Q: What does harmonic transition-state theory on optB88-vdW//rev-vdW-DF2 give for the reaction cyclo[C(CH2CH3)(O)CHCHCHCHCH]* → PhEt* + O* on Ru(0001) (PhEt: ethylbenzene) (remark: the same calculation in rev-vdW-DF2 missed its lab check on barriers)?
A: The log₁₀ of the forward rate constant k<sub>f</sub> (s⁻¹) at 200 °C is 9.5, the log₁₀ of the forward rate constant k<sub>f</sub> (s⁻¹) at 300 °C is 10.1, the log₁₀ of the forward rate constant k<sub>f</sub> (s⁻¹) at 400 °C is 10.6 and the common logarithm of the rate constant of the back reaction in s⁻¹ per site, at 300 °C and unit coverages is -2.7.